Calculated properties

With DFT-PBEsol, we obtain for a (1 0 0)-oriented surface of Al1 Hf6 Mo1 (No. 139) (6.8 Å thick film) a DOS near E_F (about ±0.2 eV) of 0.991 states/eV per atom.

With DFT (r2SCAN), we obtain for neutral vanadium on the niobium site (next to 12 Nb, 1 Pt and 1 V) in Nb6 Pt1 V1 (No. 139) (cell size N_atoms = 32) an average nearest-neighbor outward relaxation at the defect site of -0.023 angstrom and a maximum host-atom displacement of 0.037 angstrom.

Calculations on Cu substituting for Si in LaPd2Al4Si (P4/nmm) (1 in 4) with DFT (r2SCAN) yield a DOS near E_F (about ±0.4 eV) of 0.380 states/eV per atom.

Calculations on Fe2 O9 Sr3 Ti1 (No. 164) with r2SCAN+rVV10 yield a DOS near E_F (about ±0.4 eV) of 0.089 states/eV per atom, a spin polarisation of the electronic states near the Fermi level of 60.35 % and a maximum local spin moment of 3.341 Bohr magnetons.

Calculations on Pt1 Si1 Y2 (No. 38) with r2SCAN+SOC yield a DOS near E_F (about ±0.2 eV) of 0.599 states/eV per atom and a Fermi-surface average of v_F of 3.006 10⁵ m/s.

With DFT (r2SCAN), we obtain for a (0 0 1)-oriented surface of Al6 Co1 Rh2 Ru3 (No. 71) (12.5 Å thick film) a mean NN distance of 2.521 angstrom, a film thickness (nucleus to nucleus) of 10.36 angstrom and a separation of the closest pair of atoms of 2.494 angstrom.

With hybrid DFT (HSE06), we obtain for Sc substituting for Ca in K2NiF4-type Ca2SiO4 (I4/mmm) (1 in 18) a computed largest gap near E_F of 4.447 eV, a computed energy separation between the highest filled and lowest empty states of 1.510 eV, a total magnetization of the cell of 1 Bohr magnetons and a maximum local spin moment of 0.580 Bohr magnetons.

Calculations on the (100) surface of MgNb2Ir2 (P4/mbm) (11.5 Å film) with DFT-PBEsol yield a surface energy per unit area of 2.71 J m-2.

Calculations on a (1 0 0)-oriented surface of As1 Ca1 F1 Ru1 (No. 129) (6.0 Å thick film) with hybrid DFT (HSE06) yield a computed band gap of 0.00 eV.

With hybrid DFT (HSE06), we obtain for indium at the tin position in Ge1 S2 Se2 Sn1 (No. 11) (1-in-4 replacement) a computed energy separation between the highest filled and lowest empty states of 0.000 eV and a maximum local spin moment of 0.218 Bohr magnetons.

Calculations on Co1 Hf3 Sb2 Ti3 (No. 189) with MACE-MPA-0 (machine-learned potential) yield a G_VRH of 52.85 GPa, an E_VRH of 139.6 GPa, a second-order elastic constant C11 of 199.3 GPa, a second-order elastic constant C12 of 107.6 GPa, a second-order elastic constant C13 of 102.0 GPa and a second-order elastic constant C33 of 155.3 GPa.

With DFT-PBEsol, we obtain for B1 Ga1 In2 P4 (No. 25) an aggregate shear-wave velocity V_S of 3.197 km/s and a Debye temperature (elastic) of 389.8 K.

With DFT (r2SCAN), we obtain for Al5 B2 N7 (No. 160) an enthalpy of formation of -1.27 eV per atom.

With DFT (LDA), we obtain for Ge1 N4 Sn2 (No. 74) a volume of 12.2 A^3/atom.

With PET-MAD-S 1.6 (machine-learned potential), we obtain for Sc3PdGa2 (P4/mmm) a second-order elastic constant C44 of 44.16 GPa, a Poisson's ratio (Hill) of 0.334, a longitudinal acoustic velocity (polycrystalline average) of 4.531 km/s, an aggregate shear-wave velocity V_S of 2.264 km/s and a Debye temperature (elastic) of 286.3 K.

With hybrid DFT (HSE06), we obtain for the (001) surface of LaRh4Sn6 (I-42m) (9.6 Å film) a computed band gap of 0.00 eV.

With hybrid DFT (HSE06), we obtain for a film with its surfaces parallel to the (10-11) planes of Nb2 Ni6 Ta5 (thickness t ≈ 8 Å (ordered-cell indices), Mo substitution at the outermost Nb sites) an E_vac − E_F of 4.49 eV.

With DFT-PBEsol, we obtain for a neutral Rh vacancy in RhAl3 (P42/mnm) (32-atom cell, Rh-rich) a ΔE_f of 2.82 eV.

With DFT (r2SCAN), we obtain for a (0 0 1)-oriented surface of Ag8 Sn1 (No. 139) (6.1 Å thick film) (remark: doubtful) a DOS near E_F (about ±0.2 eV) of 0.238 states/eV per atom.

With DFT (r2SCAN), we obtain for PdNi3 (C2/m) (remark: without LO-TO splitting) a maximum zone-center phonon frequency (no LO-TO splitting) of 276 cm-1.

With DD-RSH-CAM, we obtain for SnGe4SiN8 (I-4) a computed largest gap near E_F of 3.797 eV and a computed energy separation between the highest filled and lowest empty states of 3.797 eV.

Calculations on As1 Pd2 Te1 (No. 187) with DFT (r2SCAN) yield a length of lattice vector a of 3.979 angstrom, a unit-cell parameter c of 5.735 angstrom, a mass density of 8.771 g/cm^3, a mean NN distance of 2.687 angstrom and a separation of the closest pair of atoms of 2.664 angstrom.

With r2SCAN+D3(BJ), we obtain for magnesium at the lithium position (10-fold site) in Br2 Li4 O1 (No. 139) (1-in-36 replacement) a total magnetization of the cell of 1 Bohr magnetons and a maximum local spin moment of 0.075 Bohr magnetons.

Calculations on a (0 0 1)-oriented surface of Ge1 Si5 (No. 13) (16.4 Å layer with hydrogen surface passivation) with hybrid DFT (HSE06) (remark: doubtful: the cell's symmetry or starting geometry may have kept it from a lower structure) yield a computed band gap of 1.41 eV.